Computed values

HSE06 predicts that AgCuCdSiTe4 (space group I-4, No. 82) has a calculated minimum direct band gap of 1.17 eV, a calculated E_gap with SO coupling of 0.94 eV and a calculated spin-orbit-corrected direct band-gap energy of 0.94 eV.

HSE06 gives C11H11ClN4O2 (space group Cc, No. 9) a calculated minimum direct band gap of 4.10 eV and a calculated E_gap with SO coupling of 4.09 eV.

HSE06 gives Tl2YNpO6 (space group Fm-3m) a calculated minimum direct band gap of 1.66 eV, a calculated E_gap with SO coupling of 1.42 eV and a calculated spin-orbit-corrected direct band-gap energy of 1.42 eV.

HSE06 predicts that C22H24O8 (space group P-1, No. 2) has a calculated minimum direct band gap of 4.17 eV and a calculated E_gap with SO coupling of 4.09 eV.

HSE06 gives Zr3Ni3Bi4 (space group I-43d, No. 220) a calculated minimum direct band gap of 0.86 eV, a calculated E_gap with SO coupling of 0.47 eV and a calculated spin-orbit-corrected direct band-gap energy of 0.69 eV.

GW (G₀W₀@r²SCAN) predicts that Ba3Sc2Ge4O14 (space group C2, No. 5) has a calculated minimum direct band gap of 5.49 eV, a quasi-particle pole strength at the valence band top of 0.76, a quasiparticle renormalization factor Z at the CBM of 0.84, a calculated E_gap with SO coupling of 5.46 eV and a calculated spin-orbit-corrected direct band-gap energy of 5.49 eV.

HSE06 predicts that NiTe6O13 (space group R-3) has a calculated minimum direct band gap of 4.25 eV and a calculated E_gap with SO coupling of 4.12 eV.

r²SCAN+rVV10 predicts that CmHI2 (space group R3m, No. 160) has a calculated minimum direct band gap of 2.77 eV.